Calculations on the (103) facet of tetragonal CoPd$_2$Pt$_2$ (#139) (Pd termination above Pt) with DFT (r2SCAN) yield a direction-averaged surface stress (tensile positive) of 1.9 N/m. With DFT (r2SCAN), we obtain for the (10-1) surface of RbSO2F (P21/m) (ending in S over 2 O) a direction-averaged surface stress (tensile positive) of 0.1 N/m. With DFT (r2SCAN), we obtain for the (110) facet of cubic Sc$_3$SnB (#221) (a half-occupied layer of Sc termination above ScSnB) a direction-averaged surface stress (tensile positive) of 0.8 N/m. With DFT (r2SCAN), we obtain for the (100) facet of orthorhombic MoO$_3$ (#33) (O termination above a half-occupied layer of O and Mo) a direction-averaged surface stress (tensile positive) of 1.0 N/m. Calculations on the (001) facet of orthorhombic Mn$_3$Si (#59) (Mn termination above Si) with DFT (r2SCAN) yield a direction-averaged surface stress (tensile positive) of 0.9 N/m. With DFT (r2SCAN), we obtain for the (112) surface of La2Pd3ZnSn4 (P-4m2) (ending in PdSn over La2PdZnSn2) a direction-averaged surface stress (tensile positive) of 1.4 N/m. Calculations on the (110) surface of Y2MgSi2 (P4/mbm) (ending in half a plane of Mg over Y) with DFT (r2SCAN) yield a direction-averaged surface stress (tensile positive) of 1.0 N/m. With r²SCAN+rVV10, we obtain for the (010) facet of orthorhombic Pb$_6$O$_4$(BO$_3$)(NO$_3$) (#59) (Pb termination above Pb and 2 O) a direction-averaged surface stress (tensile positive) of -0.2 N/m.